Simulation summary

With r²SCAN+U, we obtain for weberite InCuNa2F7 a maximum spin moment within an atomic sphere of 0.81 μ_B, an average spin splitting within 1 eV below the valence band maximum of 0.002 eV, a mean spin-splitting energy over the first 1 eV of the unoccupied bands of 0.002 eV and an energy change from the most favourable altermagnetic order to the most favourable competing order of 0.0 meV per magnetic atom. Calculations on Ba3Ce2PuO9 [P-3m1] with r2SCAN yield an n-type DOS effective mass of 39 m0, a NC (300 K) of 6.1e+21 cm⁻³, an energy of the next same-spin conduction band above the lowest conduction band of 0.00 eV, an energy offset to the CBM of the other spin channel of 0.01 eV, a hole density-of-states effective mass of 21 m0 and an effective DOS Nv (T = 300 K) of 2.4e+21 cm⁻³. With HSE06, we obtain for orthorhombic SrKPO4 [Pnma] a calculated band gap of 7.1 eV. With r2SCAN, we obtain for K3ReF8 [P63mc] a calculated direct gap Eg^dir of 2.28 eV and a calculated band gap including spin-orbit coupling of 2.02 eV. Calculations on MnPt5 [C2/m] with r2SCAN (remark: metallic, and in good metals electrons carry most of the heat) yield a B/G ratio of 3.07, a P-wave velocity VP of 4.25 km/s, a speed of sound (transverse waves) of 2.02 km/s, a mean sound velocity vm of 2.27 km/s, a Debye characteristic temperature of 274 K and a minimal lattice thermal conductivity (k_min) of 0.75 W/m·K. With r2SCAN, we obtain for tetragonal Ga4AgPd3La2 [P-4m2] a worst-axis ρ0λ of 26.4 ×10⁻¹⁶ Ω m². Calculations on tetragonal La2BaF8 [P4/mmm] with r2SCAN yield a shortest La–F bond length of 2.44 Å and a shortest Ba–F bond length of 2.68 Å. Calculations on monoclinic Sc6CP2 [P2_1/c] with r2SCAN yield a 3d-projected electron count per Sc site in the occupied bands of 1.9, a centroid of the occupied Sc 3d PDOS (EF = 0) of -1.92 eV, a 2p-projected electron count per C site in the occupied bands of 3.5, a centroid of the occupied C 2p PDOS (EF = 0) of -2.69 eV, a 3p-projected electron count per P site in the occupied bands of 4.1 and a centroid of the occupied P 3p PDOS (EF = 0) of -3.79 eV. With r2SCAN, we obtain for orthorhombic Mn10ScSi2 [Cmcm] a N_3d(EF) of Sc in states/(eV·Sc atom) of 0.84, a N_3d(EF) of Mn in states/(eV·Mn atom) of 0.69 and a N_3p(EF) of Si in states/(eV·Si atom) of 0.18. With r2SCAN, we obtain for orthorhombic Zr6Sb2As [Amm2] an avg. Bader vol. (Zr) of 18.2 Å3, an avg. Bader vol. (Sb) of 31.1 Å3 and an avg. Bader vol. (As) of 24.2 Å3. With r²SCAN+rVV10, we obtain for orthorhombic AlSr3As3 [Cmce] a C11 of 88.4 GPa, a C12 of 29.8 GPa, a C13 of 22.3 GPa, a C22 of 78.4 GPa, a C23 of 33.3 GPa and a C33 of 95.9 GPa. Calculations on hexagonal PdSrTe [P6_3/mmc] with r²SCAN+rVV10 yield an avg. Bader vol. (Sr) of 19.1 Å3, an avg. Bader vol. (Pd) of 25.3 Å3 and an avg. Bader vol. (Te) of 33.9 Å3. With r2SCAN, we obtain for Ti3NiGa2C [Fd-3m] an abs(CQ) for Ni of 6.35 MHz, a highest Ni NQR frequency of 3.17 MHz, a principal component of the electric field gradient at the gallium site of 2.61 ×10²¹ V/m², a (Vxx − Vyy)/Vzz at the Ga site of 0.00, an abs(CQ) for Ga of 10.8 MHz and a highest Ga NQR frequency of 5.39 MHz. With r2SCAN, we obtain for monoclinic Sn2AlCa2 [C2/m] a principal component of the electric field gradient at the aluminum site of -0.29 ×10²¹ V/m², a (Vxx − Vyy)/Vzz at the Al site of 0.50, an abs(CQ) for Al of 1.01 MHz and a highest Al NQR frequency of 0.290 MHz. Calculations on cubic SnRhNiY [F-43m] with r2SCAN yield a R at λ = 450 nm of 45 %, a R at λ = 550 nm of 49 %, a R at λ = 633 nm of 49 % and a R at λ = 650 nm of 49 %. With r2SCAN, we obtain for hexagonal CdKP3O9 [P-6c2] a 3p-projected electron count per K site in the occupied bands of 6.0, a mean energy of the filled potassium 3p states measured from the valence band edge of -10.64 eV, a 4d-projected electron count per Cd site in the occupied bands of 10, a mean energy of the filled cadmium 4d states measured from the valence band edge of -5.38 eV, a 3p-projected electron count per P site in the occupied bands of 1.1 and a mean energy of the filled phosphorus 3p states measured from the valence band edge of -5.72 eV.